Simulation summary

Formula	Space group	Case	Method	Remark	Result
[VOF(OH)(H₂O)₃]⁺(aq)	-	distorted octahedral, singlet	B3LYP-D4/C-PCM with no outer waters	-	bond length d(V-F) 1.776 angstrom; vanadium–oxo bond distance 1.564 angstrom; V–O(hydroxide) bond distance 1.762 angstrom; shortest V–O(water) distance 2.082 angstrom; maximum V–O(water) bond length 2.288 angstrom
monoclinic hafnium(IV) oxide	-	Ni_Hf, charge +1, spin 1/2, about C1 symmetry, nucleus: O with 1 Ni at 1.95 Å and 2 Hf at 2.37 to 2.40 Å, with the most spin	r2SCAN on HSE06 geometries	a lower, rearranged state exists; the ground state is unsure	¹⁷O C_Q -11.2 MHz; net unpaired spin inside the atomic Voronoi polyhedron 0.825 electrons
Si(100)-(2×1), with one H on each dimer atom	-	N atom (in C2H6N; bonded to 2 C, and to Si of the surface) of the adsorbed product of the step Si-H* + HfCp(NMe2)3 → Si-NMe2* + HfH(C5H5)(NMe2)2, coverage 0.85 per nm²	r2SCAN+rVV10	the product may have lower forms	r(N-C) 1.45 angstrom; d(N–Si_surf) 1.73 angstrom; height above the topmost non-hydrogen atom of the adsorbate-free surface 1.7 angstrom
amorphous Si₂N₂O (1.7 NH₂/nm², 3.4 OH/nm², 3.4 NH/nm²)	-	MoCl5 adsorbed on a full inhibitor layer of (dimethylamino)trimethylsilane (bound by SiMe3(NMe2) + H* → SiC3H9* + C2H7N; 2.5 per nm²), less one molecule per cell,, 1.18 nm² cell	HSE06-D3(BJ)//r2SCAN+rVV10	not checked against measurements; its electronic state is in doubt; one patch of a glass that a learned potential made; the slab has a lower form	molecular adsorption energy (negative if bound) -0.75 eV
the gas-phase reaction TiCl3(OtBu) → TiCl2(OtBu) + Cl	-	-	a collision-limit estimate on PBE0-D3(BJ)	not checked against measurements	log10(k∞,max/s⁻¹) at 200 °C -25.2; log10(k∞,max/s⁻¹) at 300 °C -17.7; log10(k∞,max/s⁻¹) at 400 °C -12.5
pristine m-ZrO₂(1̄11)	-	ordered monolayer of the carboxylic acid C13H26O2 (R-COOH → RCOO* + H*, R = dodecyl, H* on a surface anion), 2.25 molecules per nm², 1 per cell	rev-vdW-DF2	-	number of tail bonds in the gauche conformation 0 per cell; average number of bonds anchoring the adsorbate to the surface 2 per molecule; average O–Zr bond length (molecule–surface) 2.25 angstrom
methylated amorphous SiO₂ with 2.8 Si-CH₃/nm² and 1.4 OH/nm² (model of SiOCH)	-	reaction OH* + iPrOH → OiPr* + H2O (iPrOH = isopropanol), 1.45 nm² cell, gas at 10 Pa	transition-state theory on optB88-vdW//r2SCAN+rVV10	r2SCAN+rVV10 missed its lab check on sticking probabilities; one patch of a glass that a learned potential made; the slab may have a lower form	log10 of the net rate per site in s⁻¹ at 150 °C, ignoring competing reactions -6.1; log10 of the net rate per site in s⁻¹ at 250 °C, ignoring competing reactions -5.1; log10 of the net rate per site in s⁻¹ at 350 °C, ignoring competing reactions -4.5; log10 of the net rate per site in s⁻¹ at 450 °C, ignoring competing reactions -4.0
amorphous In-Ga-Zn oxide (In:Ga:Zn = 5:1:6)	-	O atom (neighbours Zn at 2.00 Å (which has 5 O), Zn at 2.00 Å (4 O), Zn at 2.07 Å (4 O), In at 2.12 Å (3 O); 4.07 Å from the defect) at an O vacancy holding one H (charge 0; as H on metal; the missing O was bonded to 2 In and 2 Zn; nearest metals Zn at 1.9 Å, Zn at 2.1 Å, In at 2.1 Å, In at 2.3 Å and In at 3.7 Å)	HSE06 on r2SCAN geometries	a learned potential made the glass; this form is never the stable one in HSE06	s-projected atomic spin population (PAW sphere) 0.003 electrons; p-projected spin density integrated over the atomic PAW sphere 0.068 electrons
zinc-blende ZnSe	F-43m	La on Zn's site	DD-RSH-CAM + a hydrogenic model with r2SCAN's band mass	less sure for a partly filled d or f shell; this method missed its lab check	ε(+/0) − E_v 3.06 eV; E_c − ε(+/0) 0.02 eV
single Rh adatom on suspended graphene containing a H-passivated divacancy, one H on each of its 4 edge atoms	-	-	r2SCAN+rVV10	this method missed its lab check	binding energy at the most stable site, relative to the free atom (positive = bound) 2.91 eV; transition-state energy for penetration relative to the free atom -1.96 eV; lowest-energy-site energy with respect to bulk rhodium 2.88 eV; energy relative to bulk Rh at the transition state for passing through 3.83 eV; energy of the lowest-energy site referenced to the adatom on the pristine sheet -1.51 eV; saddle-point energy for permeation through the sheet, relative to an adatom on the pristine sheet -0.56 eV
splitting of surface-bound NH₃ into surface-bound NH₂ and one H adatom on Ru(0001) with C6H5C2H5 preadsorbed at an areal density of 1.3 nm⁻²	-	1.59 nm² cell, PhEt: ethylbenzene	optB88-vdW//rev-vdW-DF2	the same calculation in rev-vdW-DF2 missed its lab check on clean surfaces' barriers	reaction barrier measured from the adsorbed reactant 1.36 eV; reverse reaction barrier with respect to separately adsorbed products 1.49 eV; transition-state level on the energy profile, with the gas-phase reactant as zero 0.39 eV
monoclinic gallium sesquioxide	-	C_O, on the O site with 3 Ga neighbours at a mean 1.87 Å, net spin 0 μB at charge 0 and 1 μB at charge -1	DD-r2SCAN	-	ε(0/−) − E_v 4.17 eV; E_c − ε(0/−) 1.37 eV
[Cu(C₂F₃O₂)(H₂O)₅]⁺(aq)	-	octahedral, doublet, ligand bound by 1 carboxyl O; ligand, in any protonation state: trifluoroacetate	ωB97M-V/SMD//B3LYP-D4 with no outer waters	-	q_IAO(Cu) 1.46 e; intrinsic atomic orbital charge on the trifluoroacetate ligand -0.77 e; average H2O ligand charge (IAO) 0.06 e; charge of the most positive hydrogen atom in the intrinsic atomic orbital basis 0.440 e; spin population on Cu 0.80
Ti-Rh compound Ti₂Rh	I4/mmm, No. 139	r2SCAN structure	r2SCAN + Boltzmann transport with a constant mean free path	this method missed its lab check	effective carrier density derived from the magnitude of the averaged Hall coefficient at 295 K 8.03 ×10²² cm⁻³; Hall mobility at 295 K divided by the mean free path in nm 0.519 cm²/Vs
a-In-Ga-O (cation ratio In:Ga = 1:2)	-	O atom (bonded to 1 In and 2 Ga at 1.84 to 2.07 Å), defect-free, quenched sample 1	DFT (r2SCAN)	such values missed their lab check; a learned potential made the glass	nuclear quadrupole coupling constant C_Q of ¹⁷O 5.57 MHz; EFG asymmetry parameter η 0.38
SiH₃N(CH₃)₂ on Si-terminated CoSi₂(111) with 3.6 preadsorbed N(CH₃)₂ per nm²	-	1.12 nm² cell	r2SCAN+rVV10//rev-vdW-DF2	the same calculation in rev-vdW-DF2 missed its lab check on clean surfaces; it binds differently on the clean surface	change in adsorbate binding energy from the clean surface (positive = weakened, negative = strengthened) 0.64 eV
dissociative attachment of an electron to the isolated 1:1 pyridine adduct of TaCl₅ to give the TaCl₅⁻ anion and free pyridine	-	py: pyridine	PBE0-D3(BJ)//ωB97X-D3(BJ)	not checked against measurements	minimum energy thermochemically required for the reaction at 0 K -1.24 eV
polar orthorhombic (Pca21) HfO₂ with La on 6.25% of the cation sites and compensating vacancies on 1.56% of the O sites	-	(111) film at -1% biaxial strain, one quasi-random Hf30La2O63 cell, single domain, axis 1 the long one and 3 along the polarization as counted from fluorite	r2SCAN+rVV10	not checked against measurements	elastic constant C11 393 GPa; elastic constant C22 380 GPa; elastic constant C33 383 GPa; elastic constant C23 132 GPa; elastic constant C13 125 GPa; elastic constant C12 156 GPa
InAl7N8	Cm	Ag on In's site, an ordered alloy	DFT (r2SCAN)	-	nearest-neighbor Ag-N distance (charge state -2) 2.20 angstrom; distance of the Ag atom from the lattice site, charge -2 0.14 angstrom
Ba-doped SrTiO₃ perovskite (4 Ba replacing Sr per 8 f.u.)	-	one quasi-random cell, (001) film clamped to the lattice of SrVO3, space group P42mc, pseudocubic axes a ≤ b	DFT (LDA)	not checked against measurements; for one orientation of the dopants	lattice constant a 3.776 angstrom; cell length b 3.776 angstrom; cell length c 4.104 angstrom; formula unit volume V_fu 58.52 Å^3; average M–X–M angle between connected octahedra 169.2 degrees
perovskite-phase CaTiO₃	-	(111) film at +2% biaxial strain, space group Pc, pseudocubic axes a ≤ b ≤ c	PBEsol on r2SCAN+rVV10 geometries	not checked against measurements	average calcium Born charge along a 2.45 e; mean Ca BEC along b 2.45 e; ⟨Z*_cc⟩ of Ca 2.43 e; average titanium Born charge along a 6.75 e; mean Ti BEC along b 6.75 e; ⟨Z*_cc⟩ of Ti 6.52 e
anatase TiO2	I41/amd	interstitial Ag	DD-RSH-CAM	a lower state may be missing; less sure for a partly filled d or f shell; this method missed its lab check	ε(3+/2+) − E_v 2.02 eV; E_c − ε(3+/2+) 2.64 eV; ε(2+/+) − E_v 2.51 eV; E_c − ε(2+/+) 2.15 eV
Ge(100)-(2×1):Cl with one Cl on each dimer atom	-	etch step (*Ge)GeCl3 → *GeCl + GeCl2(g) (GeCl2 leaving; once the site has reacted with 2 HCl), 1.28 nm² cell	HSE06-D3(BJ)//r2SCAN+rVV10	r2SCAN+rVV10 missed its lab check on desorption; includes the strain of a crowded layer	reaction energy including product desorption 0.78 eV; energy of the desorbed gaseous product relative to its adsorbed state 0.58 eV
neutral In atom interacting with a neutral Cs atom in vacuum	-	lowest electronic state found, head-on collision, by centre-of-mass energy	scalar-relativistic LDA	not checked against measurements	internuclear separation at closest approach for E = 1 eV 2.449 angstrom; internuclear separation at closest approach for E = 3 eV 2.231 angstrom; internuclear separation at closest approach for E = 10 eV 1.916 angstrom; internuclear separation at closest approach for E = 30 eV 1.603 angstrom; internuclear separation at closest approach for E = 100 eV 1.269 angstrom; internuclear separation at closest approach for E = 300 eV 1.002 angstrom
neutral I atom interacting with a neutral Cs atom in vacuum	-	lowest electronic state found, relative to the separate atoms	scalar-relativistic r2SCAN	not checked against measurements	two-body interaction energy at 0.8 Å separation 815.3 eV; two-body interaction energy at 0.9 Å separation 529.0 eV; two-body interaction energy at 1 Å separation 349.7 eV; two-body interaction energy at 1.1 Å separation 238.4 eV; two-body interaction energy at 1.2 Å separation 167.0 eV; two-body interaction energy at 1.3 Å separation 119.2 eV
HCOOH/Cl/Si₀.₅Ge₀.₅(100)-(2×1) with 1 ML Cl, i.e. one Cl per surface dimer atom	-	coverage 0.82 per nm², intact	HSE06-D3//r2SCAN+rVV10	not checked against measurements; one random arrangement of the alloy	ΔE_ads (negative means binding) -0.39 eV
formation of the CF₃⁻ fragment ion from gas-phase SeH(CF₃)⁻ by neutral loss of SeH	-	-	ωB97M-V//ωB97X-D3(BJ)	not checked against measurements	dissociation energy at 0 K 1.08 eV
gaseous Cu(OtBu)	-	name: (tert-butoxo)copper	r2SCAN-D4//ωB97X-D3(BJ)	not checked against measurements	vertical IP 8.04 eV; AIE 7.94 eV; EA (vertical) 1.21 eV; EA_ad 1.26 eV; E(neutral) − E(anion) at the anion's equilibrium geometry 1.41 eV
a-In-Zn-O (cation ratio In:Zn = 5:1)	-	Zn atom (neighbours O at 1.87, 1.93, 1.99 and 2.00 Å; nearest metal Zn at 2.92 Å; 2.75 Å from the defect) at interstitial H (charge +1; as a hydroxyl; nearest metals Zn at 2.2 Å, In at 2.5 Å, In at 2.5 Å, Zn at 2.7 Å and In at 2.8 Å)	HSE06 on r2SCAN geometries	such values missed their lab check; a learned potential made the glass	⁶⁷Zn NQCC (C_Q) -21.8 MHz; EFG asymmetry parameter η 0.68
interstitial F in a stack of monoclinic HfO₂(010) sandwiched between TiN(001) electrodes	-	9.2 Å from the electrode's outer plane at interface 1, in the monoclinic HfO2, 9.4×10¹³ per cm²	hybrid DFT (HSE06)	one site in one model; the defect moves or rebonds away from this site; includes a wider rearrangement of the stack; only one void was searched; not checked against measurements	formation energy with E_F at the electrode Fermi level, relative to F₂ molecules -3.09 eV
surface step CH₂CHC* + O* → CHCHC* + OH* on the (0001) face of cobalt	-	-	r2SCAN+rVV10//rev-vdW-DF2	not checked against measurements	ΔE_rxn (species adsorbed separately) 0.22 eV
C54 TiSi2(001) / CsCl-type RhAl(110) junction	-	listed from the bottom up, matched at 5:8 surface cells, strained by up to 1%, each crystal's close-packed rows turned from the last one's by 23°, with a the shortest axis and c the longest	LAK + Landauer transport	the same calculation in r2SCAN missed its lab check on sharp joins of pure metals; an idealized interface	RA 4.87 fΩ m²; mean electron reflection probability 1 − ⟨T⟩, incident from the bottom TiSi₂ lead 73.3 %; average reflection probability of electrons arriving from the overlying RhAl 64.7 %; Landauer conductance per unit area 0.1417 ×10¹⁵ S/m²